Computed values

We ran r²SCAN+rVV10 on Y3AlO (Pm-3m) and found that its net magnetization is 0.0 Bohr magnetons per atom.
When HfTa$_{2}$C$_{2}$ (R$\bar{3}$m) is calculated with r2SCAN, the net magnetization is 0.0 Bohr magnetons per atom.